Simulation summary

Calculations on Na2TlPmI6 (R3) with r2SCAN+rVV10 yield a closest Pm–I contact distance of 3.10 angstrom, a closest Na–I contact distance of 3.14 angstrom and a closest Tl–I contact distance of 3.38 angstrom. With r2SCAN, we obtain for FeCo2SnN (P4/mmm, #123) a net magnetization of 0.21 μ_B/atom.